Calculated properties

MnZnS₂, (110) slab, t_film ≈ 7 Å, surface ∥ parent {100}_cubic | PBE | WF: 4.22 eV
ScB₂, (112̄0) slab, ca. 8 Å thick, outermost scandium exchanged for magnesium | r2SCAN | WF: 4.44 eV
CoFe, (010) film, about 10 Å thick ({110} on the underlying cubic axes), with Mn for the outermost Fe | PBE | WF: 4.71 eV
Si₃C, (112̄0) slab, film thickness ~8 Å | PBEsol | WF: 4.69 eV
Au, (111) slab, ca. 7 Å thick, outermost gold exchanged for copper | RPBE | WF: 4.43 eV
LaNi2Si (R-3m), (11-20) surface, 4.0 Å film | PBE | WF: 3.64 eV
VOCl, sheet | LDA | WF: 5.35 eV
CoPtPdNi (P4mm, #99), (110) facet, 7.5 Å thick film | PBE | WF: 4.74 eV
Na₃Bi, (101̄0) slab, film thickness ~9 Å | MS2 | WF: 3.09 eV
MnP-type PtSi, (100) facet, 5.6 Å thick film | PBE | WF: 5.13 eV [measured: PtSi (Pnma): work function = 5.4 eV (300 K)]
ZrNi, (001) film, about 8 Å thick | revPBE+SOC | WF: 3.77 eV
β-Sn₃N₄, (0001) facet, 5.2 Å thick film | LDA | WF: 5.99 eV